DFT results

amorphous Al2O3 surface with an OH density of 7.2 nm⁻², reaction [C4H12NSi]* + Mo(C6H6)2 → [C4H12NSi]Mo(C6H6)* + C6H6 at a full inhibitor layer of bis(dimethylamino)dimethylsilane (bound by SiMe2(NMe2)2 + H* → SiC4H12N* + C2H7N; 1.8 per nm²), less one molecule per cell,, supercell area 1.11 nm², p_gas = 10 Pa by transition-state theory on optB88-vdW//r²SCAN+rVV10 (remark: not checked against measurements; an unconfirmed saddle; one patch of a glass that a learned potential made; the slab has a lower form; with estimated vibrations) => log10 of the rate constant of the reaction from the adsorbed state in s⁻¹ (250 °C) -14.3
GaN, As incorporated on the Ga sublattice, charge +1, spin 1/2, about C3v symmetry, nucleus: As with 4 N at 1.91 to 2.16 Å, part of the defect, 2.16 Å from the atom with the most spin by r²SCAN on HSE06 geometries (remark: this charge is never the stable one) => quadrupole coupling eQVzz/h of ⁷⁵As -28.1 MHz, net spin on the atom (in its Voronoi cell) 0.190 electrons
amorphous HfO2 surface with an OH density of 6.7 nm⁻², reaction [C4H10O3P]H* + HfCp(NMe2)3 → [C4H10O3P]Hf(C5H5)(NMe2)2* + HNMe2 (HfCp(NMe2)3 = (cyclopentadienyl)tris(dimethylamido)hafnium) at a full inhibitor layer of butylphosphonic acid (bound by BuPO3H2 + OH* → PC4H10O3* + H2O; 3.3 per nm²), supercell area 1.19 nm², p_gas = 10 Pa by transition-state theory on HSE06-D3(BJ)//r²SCAN+rVV10 (remark: not checked against measurements; from a constrained structure, not a true saddle; one patch of a glass that a learned potential made; the top may be a constrained point on the way into the layer; with estimated vibrations) => log10 of the net rate per site in s⁻¹, ignoring competing reactions (150 °C) 0.3, log10 of the net rate per site in s⁻¹, ignoring competing reactions (250 °C) -1.2, log10 of the net rate per site in s⁻¹, ignoring competing reactions (350 °C) -2.1
amorphous Si3N4 with 4.3 NH2 and 4.3 NH per 100 Å² of surface, (tert-butylimido)tris(dimethylamido)tantalum adsorbed, 1.16 nm² of surface per supercell by r²SCAN+rVV10 (remark: not checked against measurements; crowded by its periodic images; one patch of a glass that a learned potential made; the slab has a lower form) => molecular adsorption energy (negative if bound) -1.15 eV